First-principles data

* HfTiTe₄ (P2/m), ultrathin sheet, 3-layer-thick film: HSE06+D3(BJ) calculated band gap 0.0 eV
* Ba₂HfTiS₆ (P4mm): TM calculated band gap 0.2 eV